{"compound": "Pd7BiSb2", "space_group": "I4/mmm", "method": "DFT (r2SCAN)", "DOS at EF [per eV per atom]": 0.58}
{"compound": "Bi2MgCoO6", "space_group": "P21/c", "method": "r²SCAN+U", "DOS at EF [per eV per atom]": 0.33}
{"compound": "ScCu4ZnAl2", "space_group": "R-3m", "method": "DFT (r2SCAN)", "DOS at EF [per eV per atom]": 0.44}
{"compound": "Mn4Pt15Zn", "space_group": "P4/mmm", "method": "DFT (r2SCAN)", "DOS at EF [per eV per atom]": 0.75}
{"compound": "SrCu4Ge2", "space_group": "Cmmm", "method": "DFT (r2SCAN)", "DOS at EF [per eV per atom]": 0.32}
{"compound": "MgPd2Ag", "space_group": "P4/mmm", "method": "DFT (r2SCAN)", "DOS at EF [per eV per atom]": 0.26}
{"compound": "Ta6FeRu", "space_group": "I4/mmm", "method": "DFT (r2SCAN)", "DOS at EF [per eV per atom]": 0.46}
{"compound": "Ca3RhSn3", "space_group": "C2/m", "method": "DFT (r2SCAN)", "DOS at EF [per eV per atom]": 0.45}
{"compound": "LaCu5P3", "space_group": "Cmcm", "method": "DFT (r2SCAN)", "DOS at EF [per eV per atom]": 0.25}
{"compound": "V2W3Mo3", "space_group": "Immm", "method": "DFT (r2SCAN)", "DOS at EF [per eV per atom]": 0.48}
{"compound": "EuO", "space_group": "Fm-3m", "method": "DFT (r2SCAN)", "DOS at EF [per eV per atom]": 0.47}
{"compound": "Na2Cu2CrTe4", "space_group": "C2/m", "method": "DFT (r2SCAN)", "DOS at EF [per eV per atom]": 0.28}
{"compound": "Th4GeAsSe2", "space_group": "P2/m", "method": "r²SCAN+rVV10", "DOS at EF [per eV per atom]": 0.62}
{"compound": "Au3SbTe", "space_group": "R3m", "method": "r²SCAN+rVV10", "DOS at EF [per eV per atom]": 0.046}
{"compound": "MoIrZn", "space_group": "P4mm", "method": "DFT (r2SCAN)", "DOS at EF [per eV per atom]": 0.39}
{"compound": "CaLaPd2", "space_group": "Amm2", "method": "DFT (r2SCAN)", "DOS at EF [per eV per atom]": 0.55}